Simulation summary

N on O's site in amorphous In-Ga-Zn oxide (In:Ga:Zn = 1:4:1), at an O site originally bonded to Ga at 1.82 Å, Ga at 1.83 Å, Zn at 2.02 Å / hybrid DFT (HSE06) (remark: a learned potential made the glass; not checked against measurements, and a related check on crystals missed; a single hole may be bound too weakly; one site in one model; includes a lasting rearrangement of the glass) / U_eff 0.75 eV
silicon monovacancy near the interface of HfO2 with the (001) face of silicon, Si region, 8.5 Å from its upper (001) boundary with HfO2 (interface no. 1), 4 Si in the site's first coordination shell / TASK (remark: one site in one model; the same calculation in HSE06 missed its lab check) / U_eff = E(q+1) + E(q−1) − 2E(q) at q = +1 0.38 eV
a-InGaZnO (In:Ga:Zn = 1:1:2) with one O atom replaced by N, fourfold O site in the pristine host, with Ga at 1.88 Å and Zn at 2.02, 2.07 and 2.08 Å / HSE06 (relaxed in HSE06) (remark: a learned potential made the glass; not checked against measurements, and a related check on crystals missed; one site in one model; may include the glass's own relaxation; includes a lasting rearrangement of the glass) / U_eff 0.01 eV
V_N near the Si3N4/Al0.25Ga0.75N interface on the polar faces of Al0.25Ga0.75N, 1.2 Å into the amorphous Si3N4 from interface 1, the metal face, (0001), of Al0.25Ga0.75N against Si3N4, at a site bonded to 1 Ga + 2 Si / DFT (r2SCAN) (remark: one site in one model; the same calculation in HSE06 missed its lab check) / U_eff = E(q+1) + E(q−1) − 2E(q) at q = +2 -0.53 eV / U_eff = E(q+1) + E(q−1) − 2E(q) at q = +1 2.19 eV / U_eff = E(q+1) + E(q−1) − 2E(q) at q = 0 0.22 eV
self-trapped hole center in the peroxide configuration (q = +2) in amorphous In-Ga-Zn oxide (5:1:6 cation ratio), on atoms up to a few Å from an O site at the VB top, whose original bonds measured 1.96, 1.98 and 2.00 Å to Zn and 2.15 Å to In / hybrid DFT (HSE06) (remark: a learned potential made the glass; not checked against measurements, and a related check on crystals missed; a single hole may be bound too weakly; one site in one model; includes a lasting rearrangement of the glass; a lower form of another sort isn't counted) / U_eff -1.22 eV
H_i near the SiO2/Al0.25Ga0.75N interface, both polar faces of Al0.25Ga0.75N, 4.8 Å into the Al0.25Ga0.75N from interface 2, the N face, (000-1), of Al0.25Ga0.75N against SiO2, bonded to 1 N at charge +1, bonded to 2 Al + 1 Ga at charge -1 / TASK (remark: one site in one model; the same calculation in HSE06 missed its lab check) / U_eff = E(q+1) + E(q−1) − 2E(q) at q = 0 -2.44 eV
O interstitial in amorphous In-Ga-Zn-O (In:Ga:Zn = 10:1:1), peroxo site, q = 0 geometry: d(O–Zn) = 2.00 Å, d(O–In) = 2.14 Å, d(O′–In) = 2.17 and 2.41 Å / DFT (r2SCAN) (remark: a learned potential made the glass; not checked against measurements, and a related check on crystals missed; a single hole may be bound too weakly; one site in one model; a lower form of another sort isn't counted) / U_eff -0.46 eV
interstitial O in amorphous In-Ga-Zn oxide (In:Ga:Zn = 2:1:3), at a site where it rests at charge 0 as a peroxide ion, with O bonded to In at 2.15 Å, In at 2.27 Å, and O bonded to Zn at 1.93 Å, Zn at 2.07 Å / DFT (r2SCAN) (remark: a learned potential made the glass; not checked against measurements, and a related check on crystals missed; a single hole may be bound too weakly; one site in one model) / U_eff -0.14 eV
holes self-trapped as a peroxide in the +2 charge state in amorphous gallium zinc oxide (Ga:Zn atomic ratio 1:1), on atoms at most a few Å from an O site at the VB maximum, starting Zn–O bond distances 1.89/1.90/1.91 Å / HISS (remark: a learned potential made the glass; not checked against measurements, and a related check on crystals missed; a single hole may be bound too weakly; one site in one model; a lower form of another sort isn't counted) / U_eff -0.03 eV
H_i near the a-Al2O3/a-SiO2 interface, 0.3 Å inside a-SiO2 from interface 2, coordinated by 1 O (q = +1) or 1 Al (q = -1) / HISS (remark: one site in one model; a lower state of another sort isn't counted; the H stays a proton, with its electrons on the stack's own atoms; its depth differs with its charge; the same calculation in HSE06 missed its lab check) / U_eff = E(q+1) + E(q−1) − 2E(q) at q = 0 -2.86 eV
O interstitial in amorphous In-Ga-Zn-O (In:Ga:Zn = 3:1:2), site geometry at q = 0: peroxide, O(1)–Ga 1.92 Å, O(1)–Zn 1.98 Å, O(2)–Ga 2.02, 2.09 Å / DD-PBE0 (remark: a learned potential made the glass; not checked against measurements, and a related check on crystals missed; a single hole may be bound too weakly; one site in one model) / U_eff -1.67 eV
one N atom replacing one O atom in a-InGaZnO4 cooled at a rate of 270 K ps⁻¹, O site with bonds of 1.87 Å to Ga, 2.03 and 2.05 Å to Zn and 2.26 Å to In before substitution / DD-PBE0 (remark: a learned potential made the glass; not checked against measurements, and a related check on crystals missed; a single hole may be bound too weakly; one site in one model) / U_eff -1.04 eV